Calculations on CH2C(C)CC(CH)CH2(ads) on Ru(10-15) with RPBE//rev-vdW-DF2 (remark: the same calculation in rev-vdW-DF2 missed its lab check) yield a formation energy with CH4(g) and H2(g) as reference states of 8.84 eV.
Calculations on an interstitial O2 molecule in amorphous InGaZnO4 of low density (5.24 g/cm³) (at a site beside a void where it rests at charge 0 as a triplet O2 molecule, with O bonded to no metal, and O bonded to no metal, Fermi level at the conduction band minimum, against O2 gas) with HSE06 (relaxed in HSE06) (remark: a learned potential made the glass; not checked against measurements, and a related check on crystals missed; without dispersion; one site in one model) yield an E_f (q = 0) of 0.17 eV, an E_f (q = -1) of -0.29 eV and an E_f (q = -2) of -0.61 eV.
With RPBE//rev-vdW-DF2, we obtain for Cp adsorbed on Mo(110) precovered with 11.4 O per nm² (1.75 nm² cell) (remark: the same calculation in rev-vdW-DF2 missed its lab check on clean surfaces; the layer has a lower arrangement that the search missed) a formation energy with CH4(g) and H2(g) as reference states of 6.48 eV.
With rev-vdW-DF2, we obtain for atomic hydrogen adsorbed on the Rh(111) surface with 1.9 preadsorbed acetylacetonate ligands per nm² (1.57 nm² cell, acac: acetylacetonate) (remark: this method missed its lab check on clean surfaces) a ΔE_f (vs. H2(g)) of -0.42 eV.